{"formula": "adsorbate-free Mo (110) facet", "case": "surface Mo atom (bonded to 10 Mo, and to Mo and Cl of the adsorbate; level with the adsorbate-free surface's top heavy atom; one of 3 alike) beside the adsorbed product of the step MoCl4* → MoCl3* + Cl* (earlier: MoCl5 dissociates at its bond to Cl), surface concentration Γ = 0.89 nm⁻²", "xc": "r2SCAN+rVV10", "remark": "the product may have lower forms", "shortest bond length Mo-Mo [Å]": 2.66, "longest bond length Mo-Mo [Å]": 3.20, "bond length Mo-Mo (to the adsorbate) [Å]": 2.51, "bond length Mo-Cl (to the adsorbate) [Å]": 2.54}